4H-CSi, phosphorus–vacancy complex (P(Si)–V(C)), 4H, q = +2, point group C3v | RPBE at r²SCAN's lattice | mean distance from P to 3 C neighbours (for the defect's P) 1.822 Å